Computed values

| Formula | Space group | Theory | Result |
|---|---|---|---|
| Nd3Ni2Sn7 | Cmmm | DFT (r2SCAN) | interband contribution to ε2 at 3 eV 15; interband contribution to ε2 at 5 eV 8.3 |
| MgV4O8 | C2 | r2SCAN+U | B/G 2.20; longitudinal elastic wave velocity (vl) 7.23 km s⁻¹; transverse speed of sound 3.84 km s⁻¹; average acoustic velocity 4.30 km s⁻¹; Debye temperature 572 K; minimum lattice thermal conductivity κ_min 1.7 W m-1 K-1 |
| Zr4In2CP | P-3m1 | DFT (r2SCAN) | average partial charge on zirconium by Bader partitioning 1.51 e; average partial charge on indium by Bader partitioning -0.95 e; average partial charge on carbon by Bader partitioning -2.26 e; average partial charge on phosphorus by Bader partitioning -1.87 e |
| Sr2ZnNi2(PO4)4 | P1 | r2SCAN+U | elastic stiffness C24 -10.6 GPa; elastic stiffness C25 11.1 GPa; elastic stiffness C26 11.4 GPa; elastic stiffness C34 -7.3 GPa; elastic stiffness C35 -8.4 GPa; elastic stiffness C36 -2.1 GPa |
| Hg2GeS4 | I-42m | r2SCAN+rVV10 | electron effective mass mn* (density of states) 0.19 mₑ; effective conduction band density of states (300 K) 2.1e+18 per cm³; spacing of the two lowest CBs 1.85 eV; hole effective mass mp* 0.91 mₑ; density of states effective mass of holes 1.6 mₑ; NV (300 K) 5.2e+19 per cm³ |
| Y3Mg3Ag2Au | P-62m | DFT (r2SCAN) | bulk modulus K 66 GPa |
| CsGa3 | I-4m2 | DFT (r2SCAN) | shear modulus 30.8 GPa; Young's modulus of elasticity 71.7 GPa; Poisson's ratio ν 0.16; theoretical density 5.46 g/cm³; incompressibility K 35.6 GPa; elastic anisotropy index Aᵁ 0.42 |
| Sr2Ag3RuO6 | C2/m | DFT (r2SCAN) | energy above the hull (EAH) 38 meV/atom; cohesion energy 4.43 eV/atom; theoretical density 5.81 g/cm³ |
| Cs4CuAuAs2 | C2/m | r2SCAN+rVV10 shifted to the HSE06 gap | computed E_onset − Eg 0.21 eV; direct absorption onset at α = 10 μm⁻¹ 2.26 eV; direct contribution to the absorption coefficient at 589 nm 8.8 per μm; maximum theoretical PV efficiency for a 0.5-micrometer-thick absorber (direct absorption only) 24.3 % |
| Y3NiPt2Zn3 | P-62m | DFT (r2SCAN) | Vzz(Zn) 2.39 ×10²¹ V/m²; ηQ(Zn) 0.18; size of the Zn NMR quadrupolar coupling CQ 7.06 MHz; highest-frequency Zn NQR line 2.11 MHz |
| Li2BeBr4 | I-42m | r2SCAN+rVV10 shifted to the HSE06 gap | direct absorption onset at α = 1 μm⁻¹ 6.48 eV; computed E_onset − Eg 0.09 eV; direct absorption onset at α = 10 μm⁻¹ 7.07 eV; direct contribution to the absorption coefficient at 589 nm 0.00 per μm; maximum theoretical PV efficiency for a 0.5-micrometer-thick absorber (direct absorption only) 0.0 % |
| Li2WSi2O7 | P-1 | r2SCAN+U | CBM effective mass 41.00 mₑ |